Computed values

1. isolated slab with 8 metal-atom layers built from bulk Fm-3m HfO₂ in the (110) orientation, 36 Å² surface cell, 3 H₂O added to each of the top and bottom faces: LDA on r²SCAN+rVV10 geometries (remark: not checked against measurements) ΔE_bulk of the parent phase relative to the m-phase (P21/c) 166.0 meV per cation
2. a free-standing (101) film of 7 cation layers cut from non-polar orthorhombic (Pbcn) ZrO2, indexed on a 5.0 × 5.6 × 5.2 Å cell, bare: one-shot HSE06 on r²SCAN+rVV10 orbitals and geometries (remark: not checked against measurements) ΔE_bulk of the parent phase relative to the m-phase (P21/c) 108.6 meV per cation
3. a free-standing (100) film of 8 cation layers cut from tetragonal (P42/nmc) Hf0.5Zr0.5O2, indexed on a 3.6 × 3.6 × 5.2 Å cell, Hf and Zr in alternate planes, 1×2 cell, bare: r²SCAN on r²SCAN+rVV10 geometries (remark: not checked against measurements) ΔE_bulk of the parent phase relative to the m-phase (P21/c) 113.7 meV per cation